Computed values

Formula & Space group & Theory & Shear elastic modulus [GPa] & Modulus of elasticity [GPa] \\
\hline
B1 Hf4 N3 & Pm-3m, #221 & r2SCAN meta-GGA & 179 & 433 \\
Hf5 N8 Sc3 & R-3m, #166 & r2SCAN meta-GGA & 187 & 451 \\
Ba8CrNb7O28 & Cm & r2SCAN meta-GGA & 14 & 39 \\
Sb1 Sc2 Te1 & P6$_3$/mmc, #194 & r²SCAN+rVV10 & 43 & 106 \\
Al2 Pd1 & Fm-3m, #225 & r2SCAN meta-GGA & 39 & 105 \\
Al6 Cu6 Y1 & Immm, #71 & r2SCAN meta-GGA & 85 & 208 \\
I3 La3 N1 & P2$_1$/m, #11 & r²SCAN+rVV10 & 22 & 55 \\
N4 Ti3 V1 & Pm-3m, #221 & r2SCAN meta-GGA & 202 & 491 \\
B1 Se2 Th3 & C2/m, #12 & r²SCAN+rVV10 & 51 & 130 \\
SrEu7Er8Te16 & R-3m & r²SCAN+rVV10 & 32 & 81 \\
Mn8Ge & Fmmm & r2SCAN meta-GGA & 34 & 89 \\
Bi24PdAs7S48 & P1 & r²SCAN+rVV10 & 11 & 29 \\
Mg1 Ni4 O8 & Imm2, #44 & r²SCAN+U & 59 & 157 \\
Pd5GaAl2 & I4/mmm & r2SCAN meta-GGA & 48 & 132 \\
In3Ga5O12 & Ia-3d & r2SCAN meta-GGA & 74 & 194 \\
Ca2NiGe2 & C2/m & r2SCAN meta-GGA & 39 & 96 \\
Pd2 Te2 Y5 & Cmce, #64 & r²SCAN+rVV10 & 23 & 63 \\
NaSrCaSi4O10F & P-1 & r2SCAN meta-GGA & 39 & 99 \\
Al3 Nb5 & I4/mcm, #140 & r²SCAN+rVV10 & 67 & 178 \\
As1 Se4 Te1 & C2/m, #12 & r²SCAN+D4 & 14 & 37 \\
Ge3 Na2 Zn1 & Cm, #8 & r²SCAN+rVV10 & 27 & 67 \\
Fe1 Hf5 Sb2 & I4/mcm, #140 & r2SCAN meta-GGA & 58 & 149 \\
S3 Sb4 Se3 & P2$_1$/m, #11 & r²SCAN+rVV10 & 14 & 36 \\
Cu2 Li1 O2 & Pnma, #62 & r2SCAN meta-GGA & 48 & 124 \\
Ag6 In1 Sr2 & Cmcm, #63 & r2SCAN meta-GGA & 19 & 51 \\
C$_6$H$_8$N$_4$S & C2/c, #15 & r²SCAN+rVV10 & 7 & 18 \\
Ca3 O7 Zr2 & Cmc2$_1$, #36 & r²SCAN+rVV10 & 74 & 190 \\
Ir1 Si1 V6 & Pm-3, #200 & r2SCAN meta-GGA & 113 & 291 \\
Mo6 Na9 O24 Sc1 & R-3, #148 & r2SCAN meta-GGA & 16 & 41 \\
C16 Ru1 Si15 & I-43m, #217 & r2SCAN meta-GGA & 188 & 442 \\
Au1 Bi3 O6 & P2/m, #10 & r2SCAN meta-GGA & 31 & 83 \\
Fe7Ga & P4/mmm & r2SCAN meta-GGA & 58 & 157 \\